Calculated properties

low-density amorphous InGaZnO4 (5.24 g/cm³), Ga atom (bonded to 4 O; 2.39 Å from the defect) at an O vacancy holding two H (charge +2; as one H on metal and a hydroxyl; the missing O was bonded to 2 In and 2 Zn; nearest metals Zn at 1.9 Å, Zn at 2.0 Å, In at 2.3 Å, In at 2.7 Å and Ga at 3.5 Å) by HSE06 on r2SCAN geometries (remark: such values missed their lab check; a learned potential made the glass) => ⁷¹Ga quadrupole coupling constant (C_Q) 13.8 MHz